Calculated properties

1. L11 PtCu [R-3m, no. 166]: optPBE-vdW formation energy per atom -0.16 eV per atom
2. HfTiNbGa [P4mm, no. 99]: HSE06 elastic stiffness constant C13 94.62 GPa, elastic stiffness constant C33 167.3 GPa, elastic stiffness constant C44 77.41 GPa, Poisson's ratio (Voigt–Reuss–Hill average) 0.360, speed of sound (longitudinal, polycrystalline) 4.433 km s⁻¹, speed of sound (shear waves, polycrystal) 2.072 km s⁻¹
3. CaLaAuZn [F-43m, no. 216]: GGA-PBEsol min. optical phonon freq. at Γ (imag. as negative) 62.46 cm-1, dimensionless electron–phonon coupling λ_el-ph 0.448, mean free path l_e of conduction electrons at 300 K 5.660 nm
4. Ta2CrMn2Co [C2/m, no. 12]: GGA-PBEsol (remark: without LO-TO splitting) highest Γ-point phonon frequency 344 cm-1